Q: What does one-shot HSE06 on r2SCAN+rVV10 orbitals and geometries give for a free-standing (100) film of 8 cation layers cut from anatase (I41/amd) TiO2 (2×1 cell, with 2 × (O replaced by 2 F) on each face per 72 Å² cell) (remark: not checked against measurements; these methods wrongly put other TiO2 phases below rutile)?
A: The energy relative to the bulk rutile (P42/mnm) phase and free HF and H2O at 0 K is -89.6 meV per cation and the excess energy of the underlying bulk polymorph over bulk rutile (P42/mnm) is -90.5 meV per cation.